According to DFT-r2SCAN, CoPd4Ni2Cu (space group #99) (+1% biaxial strain parallel to (001)) has a V/N of 13.1 A^3/atom. According to PBEsol+DMFT, W2VSe6 (space group #12) has a largest lasting magnetic moment of any d shell in the paramagnetic regime of 0.900 μB, a largest instantaneous d-electron local moment of 1.940 μB and a quasiparticle mass enhancement factor m*/m_b of 1.637. At the MACE-MPA-0 (machine-learned potential) level, Be2Zn2STe3 (space group #25) (under 1.5 GPa pressure) shows a V/N of 23.3 A^3/atom. According to PET-OMat-S (machine-learned potential), Pt4GeS5 (space group R-3m) has a lowest optical-branch frequency at the BZ center (negative for an imaginary mode) of -111.1 cm^-1. At the SevenNet-0 (machine-learned potential) level, TaV3Au8 (space group #71) shows a V/N of 17.5 A^3/atom. At the vdW-DF2 level, Nb4S6TeSe (space group Pm) shows a density of states within about 0.4 eV of the Fermi energy of 0.708 states/eV per atom. According to DFT-r2SCAN, Co2PtPd (space group #123) (opposite spins on successive (100) layers) has a net magnetization of 0.00 μB per atom. According to GW (G₀W₀@r²SCAN), Ga6Al2Se5S3 (space group #156) has a computed bandgap energy of 2.09 eV.